Simulation summary

## Al on W sites at the (211) twin boundary in C11b WSi2, substitutional at the most compressed W site, one solute per 0.85 nm²
r2SCAN results
remark: not checked against measurements
segregation energy from a substitutional site in bulk WSi2 (negative if bound): -0.87 eV